First-principles data

Formula; Case; Theory; Remark; Activation barrier relative to the adsorbed reactant [eV]
reaction Ti(C6H6)2* → Ti(cyclo[CCHCHCHCHCH])(C6H6)* + H* on Si-terminated C54-TiSi2(111) precovered with 1.7 C6H6 per nm²; cell cross-section 1.82 nm^2; optB88-vdW//rev-vdW-DF2; "the same calculation in rev-vdW-DF2 missed its lab check on clean surfaces' barriers; the barrier may be too low, as DFT didn't follow the whole path"; 0.68